Calculated properties

LDA run on monoclinic CsRbO2Cl in Cm, No. 8, (010) surface plane, film thickness 9.7 Å finished: density of states within about 0.2 eV of the Fermi level = 1.308 states/eV per atom